crystal	system	theory	remark	theoretical band gap [eV]
B1 MgO with 1 substitutional Be on the Mg sublattice per 16-formula-unit supercell	R3m, cell relaxed at zero pressure	r²SCAN+rVV10	not checked against measurements	5.59